## clean C54-TiSi2(001), surface Ti atom (bonded to 8 Si, and to F of the adsorbate; 0.1 Å above the adsorbate-free surface's top heavy atom; one of 2 alike) beside reacted hexafluorobutadiene (split into C4F3 (on Si and Ti) and 3 × F (on Ti)), areal coverage of 0.64 per square nanometer
r²SCAN+rVV10 results
remark: the thin slab distorts; the surface is metastable, as it has a lower form; other products may be lower
shortest bond length Ti-Si: 2.63 Å
longest bond length Ti-Si: 2.89 Å
bond length Ti-F (to the adsorbate): 1.80 Å